copper (Cu) [Fm-3m], brittle cleavage along a (111) sheet of Sn solutes occupying Cu lattice sites, 2.01 Sn per nm² or 1 per 9 primitive cells of the plane, neutral cell, cut between atomic planes 2.06 Å apart
functional: DFT (r2SCAN)
rigid decohesion energy at an opening of 0.25 Å: 0.263 J/m2
rigid decohesion energy at an opening of 0.45 Å: 0.644 J/m2
rigid decohesion energy at an opening of 0.65 Å: 1.037 J/m2
rigid decohesion energy at an opening of 0.9 Å: 1.471 J/m2
rigid decohesion energy at an opening of 1.4 Å: 2.087 J/m2
rigid decohesion energy at an opening of 2.2 Å: 2.560 J/m2